DFT results

Calculations on Cd2Pt2SiGe (space group Pmc21) with r2SCAN+rVV10 (remark: doubtful: it includes the strain energy of another functional's geometry) yield a mixing energy relative to CdPtSi and CdPtGe in the Pnma structure of -0.221 meV atom⁻¹.